Task: estimate the r²SCAN result for TiWRh6 (P-6m2).
Answer: bare intraband plasma frequency ħω_p 5.03 eV, lowest principal unscreened plasma frequency 4.96 eV, first (lowest) plasmon energy 10.29 eV, solar absorptance of an opaque sample 36 %, visible light transmittance of a 10 nm film 7 % and spectral width of the indefinite-permittivity range 0.00 eV

Task: estimate the r²SCAN result for Zr6AsSe2 (Pnnm).
Answer: DOS at the Fermi level 0.71 per eV per atom